DFT results

Q: What does HSE06 + SOC give for holes in SrBiO2Cl (Cmcm)?
A: The Seebeck coefficient at 600 K (doping 1e+18 per cm³) is 737 μV/K, the Seebeck coefficient at 600 K (doping 1e+19 per cm³) is 539 μV/K, the Seebeck coefficient at 600 K (doping 1e+20 per cm³) is 340 μV/K and the Seebeck coefficient at 600 K (doping 1e+21 per cm³) is 140 μV/K.

Q: What does r2SCAN and r2SCAN+rVV10 give for ordered Cd0.5Zn0.5Te (I-42d) (remark: signs depend on the cell's orientation)?
A: The electrons' part of the Pockels coefficient (r63) is -4.10 pm/V and the electrons' part of the Pockels coefficient (r41) is -4.16 pm/V.